DFT results

Task: estimate the TASK result for In on Hf's site near the interface of amorphous HfO2 on amorphous InGa3Zn2O8 (5.7 Å into the amorphous HfO2 from interface 1, at a site bonded to 7 O) (remark: one site in one model; shallow levels aren't counted).
Answer: thermodynamically stable charge state with E_F at the valence band maximum of amorphous InGa3Zn2O8 1 e and most stable charge state when E_F lies at the CBM of a-InGa3Zn2O8 -1 e